Simulation summary

Crystal  Space group  Functional  Remark  Mixing enthalpy with respect to Fm-3m Li2O and Fm-3m K2O [meV per atom]
KLi3O2  Pn-3m  HSE  doubtful: the cell and its end members may not have kept one structure  480.6
cubic Li3K5O4  P-43m  HSE  doubtful: the cell and its end members may not have kept one structure  346.8